First-principles data

At the HSE06 level, an O dangling bond (backed by one Si) near the interface of SiO2 on the polar faces of 4H-SiC (3.3 Å into the amorphous SiO2 from interface 1, the Si face, (0001), of 4H-SiC against SiO2) (remark: one site in one model) shows a net spin magnetic moment in charge state 0 of 1 μ_B, a distance from the O atom to its nearest bonded neighbor, Si, in the 0 charge state of 1.647 angstrom, an intrinsic atomic orbital (IAO) partial charge of O in charge state 0 of -0.49 e and a maximum Hirshfeld spin moment on a single atom (O), charge state 0 of 0.87 μ_B.